First-principles data

* Zn4SSe2Te (Pmm2): PBEsol (remark: doubtful) direction-averaged optical dielectric constant 7.631, long-wavelength index of refraction (isotropic average) 2.762
* Ti$_{3}$Se (Cmcm, no. 63): SevenNet-0 (machine-learned potential) (remark: doubtful: it relaxed to a cell whose proportions differ from the given one's by over 8%) atomic volume 16.8 Å3/atom